First-principles data

MoZn in I4/mmm, no. 139 (biaxially strained by +2% in the (100) plane, cell otherwise fixed) was studied in PET-OMAD-S (machine-learned potential), where its strain energy per atom equals 13.69 meV/atom and its mean in-plane stress σ<sub>∥</sub> (positive = tensile) equals 7.123 GPa.